## nickel monosilicide (Pnma, #62), O_i defect, p(H2O) = p(H2) = 1 bar, assuming no compound formation
r²SCAN results
remark: not checked against measurements
log10 of the solubility in O atoms per host atom (100 °C): -33.4
log10 of the solubility in O atoms per host atom (400 °C): -19.5
log10 of the solubility in O atoms per host atom (800 °C): -12.8

## rhenium (P6_3/mmc, #194), vacancy-trapped oxygen, exposed to H2O and H2 at 1 bar each, equilibrium vacancy population, compound formation suppressed
r²SCAN results
remark: not checked against measurements
log10 of the solubility in O atoms per host atom (100 °C): -48.1
log10 of the solubility in O atoms per host atom (400 °C): -27.5
log10 of the solubility in O atoms per host atom (800 °C): -17.8